GaRu₃Sc₄ (R-3m, #166) by DFT (PBEsol) → compression modulus 139 GPa
thortveitite-type YDS, Mn atom occupying a Si lattice site, 1 in 6 by DFT (PBEsol) → substitution energy E_sub 5.13 eV
AlAs₉In₈ (Cm, #8), middle pair by hybrid DFT (HSE06) → computed maximum gap around the Fermi energy 0.661 eV, computed ε(lowest unoccupied) − ε(highest occupied) 0.661 eV, defect–defect interaction energy (negative if attractive) -0.052 eV
FNaNiO₄S (C2/c, #15), Ca atom occupying a Na lattice site, 1 in 4 by DFT (PBEsol) (remark: not the ground state) → substitution energy E_sub -2.20 eV
GaScY (P4/nmm, #129), (100) surface plane, 6.4 Å film by r2SCAN+D3(BJ)+SOC (remark: doubtful: it includes the strain energy of another functional's geometry) → surface energy γ 1.44 J/m²
Ge₃Y₅ (P6₃/mcm, #193), Cr atom occupying a Ge lattice site, 1 in 12 by hybrid DFT (HSE06) (remark: doubtful) → total spin magnetic moment of the cell 5.233 μB
Ga₂In₃PSb₄ (Imm2, #44), (010) surface plane, 8.8 Å film by DFT (r2SCAN) → avg. NN distance r_NN 2.670 angstrom, distance between the top and bottom atomic planes of the slab 7.908 angstrom, minimum interatomic distance 2.494 angstrom
AuRb₃Sn₄ (Pmmn, #59), (100) surface plane, 7.1 Å film by DFT (r2SCAN) → surface energy γ 0.23 J/m²
MgPSr₃ (Pm-3m, #221), Se atom occupying a P lattice site, 1 in 8 by hybrid DFT (HSE06) → density of electronic states g(E) within roughly 0.4 eV on either side of the Fermi level 0.691 states/eV per atom
Mo₂NiTi₃ (P4/mmm, #123), neutral Ti monovacancy (8-fold site), 24-atom cell, from the pure elements by DFT (r2SCAN) → E_form 3.94 eV
Ba₂Cu₄Zn₅ (C2/m, #12) by PET-OMat-S (machine-learned potential) → enthalpy of formation -0.10 eV per atom
Fe₂Na₂OSe₂ (I4/mmm, #139), (100) surface plane, 10.0 Å film by DFT (PBEsol) → surface energy γ 0.59 J/m²